DFT results

amorphous oxide with a metal composition of In:Ga:Zn = 5:1:6, O atom (bonded to 1 Ga and 3 Zn; 3.43 Å from the defect) at an O vacancy holding one H (charge +1; as H on metal; the missing O was bonded to 2 In and 2 Zn; nearest metals Zn at 2.0 Å, In at 2.2 Å, Zn at 2.2 Å, In at 2.3 Å and Ga at 3.7 Å)
functional: HSE06 on r2SCAN geometries
remark: such values missed their lab check; a learned potential made the glass
¹⁷O quadrupolar coupling constant C_Q: -3.06 MHz

InGaZnO4 (amorphous, low density, 4.75 g/cm³), O atom (bonded to 1 In, 1 Ga and 1 Zn at 1.86 to 2.20 Å), no defects, quench #8
functional: r2SCAN
remark: such values missed their lab check; a learned potential made the glass
¹⁷O quadrupolar coupling constant C_Q: 4.49 MHz
quadrupolar asymmetry parameter η_Q: 0.39

amorphous oxide with a metal composition of In:Ga:Zn = 1:1:4, O atom (bonded to 1 In and 3 Zn; 2.28 Å from the defect) at interstitial H (charge +1; as a hydroxyl; nearest metals In at 2.5 Å, Zn at 2.5 Å, Zn at 2.5 Å, Zn at 2.7 Å and In at 2.8 Å)
functional: r2SCAN
remark: such values missed their lab check; a learned potential made the glass; includes a lasting rearrangement of the glass
¹⁷O quadrupolar coupling constant C_Q: 3.28 MHz
quadrupolar asymmetry parameter η_Q: 0.42

amorphous oxide with a metal composition of In:Ga:Zn = 3:1:2, O atom (bonded to 1 Ga and 2 Zn; to 1 In, 1 Ga and 1 Zn without the defect; 3.96 Å from the defect) at an O vacancy (charge +2; the missing O was bonded to 1 In, 1 Ga and 2 Zn; nearest metals Ga at 1.9 Å, In at 2.4 Å, Zn at 2.4 Å, Zn at 2.9 Å and Zn at 3.0 Å)
functional: HSE06 on r2SCAN geometries
remark: such values missed their lab check; a learned potential made the glass; includes a lasting rearrangement of the glass
¹⁷O quadrupolar coupling constant C_Q: 3.45 MHz

amorphous oxide with a metal composition of In:Ga:Zn = 5:1:3, O atom (bonded to 4 In; 2.54 Å from the defect) at an O vacancy holding two H (charge +2; as one H on metal and a hydroxyl; the missing O was bonded to 3 In and 1 Zn; nearest metals In at 2.0 Å, In at 2.5 Å, In at 2.6 Å, Zn at 2.6 Å and In at 3.6 Å)
functional: LAK on r2SCAN geometries
remark: such values missed their lab check; a learned potential made the glass
¹⁷O quadrupolar coupling constant C_Q: 3.12 MHz

amorphous oxide with a metal composition of In:Ga:Zn = 2:1:1, O atom (bonded to 3 In and 1 Zn at 1.96 to 2.26 Å), no defects, quench #2
functional: r2SCAN with semicore states
remark: such values missed their lab check; a learned potential made the glass
¹⁷O quadrupolar coupling constant C_Q: 2.22 MHz

amorphous oxide with a metal composition of In:Ga:Zn = 1:3:2, O atom (bonded to 2 In and 1 Ga; 2.99 Å from the defect) at interstitial H (charge -1; as a hydroxyl; nearest metals Ga at 2.4 Å, Ga at 2.5 Å, Ga at 2.5 Å, Ga at 2.7 Å and In at 3.3 Å)
functional: r2SCAN
remark: such values missed their lab check; a learned potential made the glass; it may ionize in a larger cell; metals trap two of the electrons, and in HSE06 such forms are almost never as stable as charge +1; the sign means little, as η is near 1
¹⁷O quadrupolar coupling constant C_Q: 4.97 MHz
quadrupolar asymmetry parameter η_Q: 0.93

amorphous oxide with a metal composition of In:Ga:Zn = 1:1:2, O atom (bonded to 1 Ga and 2 Zn; to 1 In, 1 Ga and 2 Zn without the defect; 3.04 Å from the defect) at an O vacancy holding two H (charge +2; as one H on metal and a hydroxyl; the missing O was bonded to 3 In and 1 Zn; nearest metals Zn at 1.9 Å, In at 2.0 Å, In at 2.3 Å, In at 2.9 Å and Zn at 3.7 Å)
functional: LAK on r2SCAN geometries
remark: such values missed their lab check; a learned potential made the glass
¹⁷O quadrupolar coupling constant C_Q: 2.74 MHz

amorphous In-Ga-Zn oxide (In:Ga:Zn = 4:2:3), O atom (bonded to 2 In and 1 Zn at 1.87 to 2.08 Å), defect-free, quenched sample 2
functional: r2SCAN
remark: such values missed their lab check; a learned potential made the glass
¹⁷O quadrupolar coupling constant C_Q: 4.74 MHz
quadrupolar asymmetry parameter η_Q: 0.37

amorphous Ga-Zn oxide (Ga:Zn = 1:5), O atom (bonded to 4 Zn at 1.93 to 2.02 Å), defect-free, quenched sample 1
functional: HSE06 on r2SCAN geometries
remark: such values missed their lab check; a learned potential made the glass
¹⁷O quadrupolar coupling constant C_Q: 1.68 MHz

indium gallium oxide (amorphous, 1 In per 1 Ga), O atom (bonded to 3 In and 1 Ga; 3.58 Å from the defect) at an O vacancy (charge 0; the missing O was bonded to 4 In; nearest metals In at 1.7 Å, In at 2.1 Å, In at 2.5 Å, In at 2.6 Å and Ga at 3.8 Å)
functional: HSE06 on r2SCAN geometries
remark: such values missed their lab check; a learned potential made the glass; includes a lasting rearrangement of the glass
¹⁷O quadrupolar coupling constant C_Q: 1.51 MHz

indium zinc oxide (amorphous, 1 In per 2 Zn), O atom (bonded to 1 In and 3 Zn; 3.72 Å from the defect) at an O vacancy (charge +2; the missing O was bonded to 1 In and 3 Zn; nearest metals Zn at 2.0 Å, Zn at 2.2 Å, In at 2.4 Å, Zn at 2.7 Å and Zn at 3.3 Å)
functional: r2SCAN
remark: such values missed their lab check; a learned potential made the glass; includes a lasting rearrangement of the glass
¹⁷O quadrupolar coupling constant C_Q: -2.22 MHz
quadrupolar asymmetry parameter η_Q: 0.83